DFT results

crystal & symmetry & method & net magnetic moment [μB per atom] \\
\hline
tantalum telluride Ta₂Te₃ & C2/m & rev-vdW-DF2 & 0.00 \\
Al1 Cd1 N1 O1 & Pca2₁ & DFT-HSE06 & 0.00 \\